Calculated properties

compound & case & functional & Hf–Cl distance (bond broken in the reaction) [angstrom] & hafnium-chlorine bond order from Mayer analysis for the bond that the reaction breaks & H–N distance (bond broken in the reaction) [angstrom] & hydrogen-nitrogen bond order from Mayer analysis for the bond that the reaction breaks & Hf–N distance (bond formed in the reaction) [angstrom] & Mayer bond order for the hafnium–nitrogen bond established in the course of the reaction \\
\hline
initial complex formed between Hf(NH2)Cl3 and NH3 in the gas phase before protolytic cleavage to Hf(NH2)2Cl2 and HCl & spin multiplicity 1 & ωB97X-D3(BJ) & 2.38 & 1.02 & 1.02 & 0.97 & 2.40 & 0.36 \\